Simulation summary

PBEsol predicts that NbInSn [Cmcm] has an electronic density of states near the Fermi level (within about 0.2 eV) of 0.385 states/eV per atom.